Fe7Ni (I4/mmm, tetragonal) by RPA@PBEsol (remark: doubtful: it includes the strain energy of another functional's geometry) → formation energy per atom 0.02 eV per atom
AuGeSb (F-43m, cubic) by optB88-vdW → formation energy per atom 0.16 eV per atom
Mg4HgS2Te3 (Cm, monoclinic) by DFT (r2SCAN) → formation energy per atom -1.03 eV per atom
SrPdIn (P-62m, hexagonal) by hybrid DFT (HSE06) → formation energy per atom -0.73 eV per atom
CaAu4Sb2 (R-3m, rhombohedral) by DFT-PBEsol → formation energy per atom -0.29 eV per atom
Nb2TaMoSe8 (Pmm2, orthorhombic) by SCAN (remark: doubtful: it includes the strain energy of another functional's geometry) → formation energy per atom -0.82 eV per atom
Y3Li4Ge4 (Immm, orthorhombic) by PET-OMat-S (machine-learned potential) → formation energy per atom -0.69 eV per atom
In2B2As3Bi (Fmm2, orthorhombic) by hybrid DFT (HSE06) (remark: doubtful: it includes the strain energy of another functional's geometry) → formation energy per atom 0.27 eV per atom
BaAg2C2O6 (P-3, trigonal) by DFT (r2SCAN) (remark: doubtful: it includes the strain energy of another functional's geometry) → formation energy per atom -1.50 eV per atom
NbWCu2Al4 (C2, monoclinic) by PET-OMAD-S (machine-learned potential) → formation energy per atom -0.12 eV per atom
TiPt2S3Se3 (Cm) by rev-vdW-DF2 → formation energy per atom -0.68 eV per atom
PdGeSe4 (P2/m, monoclinic) by PET-OMAD-S (machine-learned potential) (remark: doubtful: it includes the strain energy of another functional's geometry) → formation energy per atom -0.26 eV per atom
BaAg2GeSSe3 (Cm, monoclinic) by SevenNet-0 (machine-learned potential) → formation energy per atom -0.76 eV per atom
MgPd4Ag4 (I4/mmm) by DFT-PBEsol → formation energy per atom -0.19 eV per atom
TiO (P-62m) by DFT-PBEsol → formation energy per atom -2.69 eV per atom [observed: TiO (cubic, Fm-3m): formation enthalpy -519 kJ/mol (298 K)]
Ga4NAs2Sb (R3m, rhombohedral) by DFT-PBEsol → formation energy per atom -0.05 eV per atom
Co2TaAl (P4/mmm) by PET-OMat-S (machine-learned potential) → formation energy per atom -0.39 eV per atom
LiZnCl3 (Cmc21, orthorhombic) by vdW-DF3-opt1 (remark: doubtful: it includes the strain energy of another functional's geometry) → formation energy per atom -1.58 eV per atom
MgCuZn2Se4 (I-42m, tetragonal) by DFT-PBEsol → formation energy per atom -0.60 eV per atom
Hg8SeTe7 (Fmm2) by vdW-DF2 (remark: doubtful: it includes the strain energy of another functional's geometry) → formation energy per atom 0.11 eV per atom
Cu2ZnGeS4 (Ama2) by PET-MAD-S 1.6 (machine-learned potential) → formation energy per atom -0.59 eV per atom
Cs4CdZnGe2 (C2/m) by PBEsol+D3(BJ) (remark: doubtful: it includes the strain energy of another functional's geometry) → formation energy per atom -0.16 eV per atom
Pt2FeCo (Imm2, orthorhombic) by DFT (LDA) → formation energy per atom 0.02 eV per atom
RhCoHgAl (F-43m, cubic) by MACE-MPA-0 (machine-learned potential) → formation energy per atom -0.10 eV per atom
Gd2S2Te (P-3m1, trigonal) by DFT (r2SCAN) → formation energy per atom -2.13 eV per atom
CaHgAl4Ge2 (R-3m, rhombohedral) by PET-OMat-S (machine-learned potential) → formation energy per atom -0.16 eV per atom
Cs2RbInF6 (Fm-3m, cubic) by DFT (r2SCAN) → formation energy per atom -3.00 eV per atom
CrPt3 (Pmmn, orthorhombic) by DFT-PBEsol (remark: not the ground state) → formation energy per atom -0.15 eV per atom
BaTiBi2 (Cmcm, orthorhombic) by SCAN+rVV10 → formation energy per atom -0.57 eV per atom
Hf2Sn (P63/mmc, hexagonal) by DFT (LDA) → formation energy per atom -0.37 eV per atom
Al8P3Sb5 (P3m1, trigonal) by BEEF-vdW → formation energy per atom -0.25 eV per atom
Cu2ZnGaTe4 (Aem2, orthorhombic) by DFT (LDA) (remark: doubtful: it includes the strain energy of another functional's geometry) → formation energy per atom -0.06 eV per atom